## Sc4SbSe2 in Cmcm
r2SCAN meta-GGA results
electrons per atom (filled shells, Sc 3d): 2.0
band centre from the Fermi level (filled shells, Sc 3d): -2.26 eV
electrons per atom (filled shells, Sb 5s): 1.6
band centre from the Fermi level (filled shells, Sb 5s): -10.08 eV
electrons per atom (filled shells, Sb 5p): 4.0
band centre from the Fermi level (filled shells, Sb 5p): -3.21 eV